Calculated properties

compound, case, theory, remark, Arrhenius activation energy of molecular desorption (250 °C) [eV], log10 of the rate constant of molecular desorption in s⁻¹ (150 °C), log10 of the rate constant of molecular desorption in s⁻¹ (250 °C), log10 of the rate constant of molecular desorption in s⁻¹ (350 °C), log10 of the rate constant of molecular desorption in s⁻¹ (450 °C)
"dried non-crystalline SiO₂ featuring exposed, strained Si sites and free OH groups at an areal density of 1.4 nm⁻²", "(cyclopentadienyl)tris(dimethylamido)hafnium adsorbed, in-plane cell area 1.45 nm²", transition-state theory on HSE06-D3(BJ)//r2SCAN+rVV10, not checked against measurements; one patch of a glass that a learned potential made; the adsorbed molecule has a nearly broken bond; the slab has a lower form, 3.39, -17.2, -9.4, -4.2, -0.4